Calculated properties

Cs2SnPCl (No. 187) / revTPSS (remark: doubtful: it includes the strain energy of another functional's geometry) / formation enthalpy -0.8 eV/atom
CeFeCoGe2 (I-4m2), +1% biaxial strain in the (001) plane / GGA-PBEsol / strain component in the direction normal to (001) -0.875 %
Ba2FeVO6 (No. 25), -4.5% biaxial strain parallel to (100) / GGA-PBEsol / distance from V to its farthest first-shell neighbor 1.988 Å / strain component in the direction normal to (100) 3.380 %
HfGeTiSiO8 (No. 119), pressure: 20 GPa / BLYP / computed lowest direct band-gap energy E_dir 1.068 eV
ordered Sc0.5Al0.5N (No. 33) / TPSS (remark: doubtful: it includes the strain energy of another functional's geometry) / formation enthalpy -1.6 eV/atom
Zr3Ti4N7 (R3m), +3% uniaxial strain along [0001], other dimensions held / GGA-PBE / mean nearest-neighbour (NN) spacing 2.209 Å / distance from zirconium to the closest atom in its first coordination shell 2.286 Å / distance from Zr to its farthest first-shell neighbor 2.293 Å
antiperovskite Ca3PbO (No. 221), uniaxial strain ∥ [110]: +1% / GGA-PBEsol / strain energy per atom 0.723 meV per atom / uniaxial stress σ (positive in tension) 1.099 GPa
BaN2 (No. 15), uniaxial strain ∥ [100]: -3.6% / SCAN / electronic density of states near the Fermi level (within about 0.2 eV) 0.489 states/eV per atom
C7Sn (No. 156) / GFN1-xTB (tight binding) / lowest optical phonon frequency at Γ (imaginary shown as negative) 105.8 cm-1
ZrTiN2I2 (No. 25) / PBE+D2 / computed band gap 0.4 eV
AsI3 (R-3) / DFT-LDA (remark: doubtful) / hole effective mass mh* harmonically averaged over directions 1.150 m0
Mg10GeBi (No. 5) / GGA-PBE / a 10.99 Å / lattice constant b 5.488 Å / unit cell dimension c 9.567 Å / density 3.171 g/cm^3 / mean nearest-neighbour (NN) spacing 3.088 Å / lattice parameter β (conventional cell) 107.9 °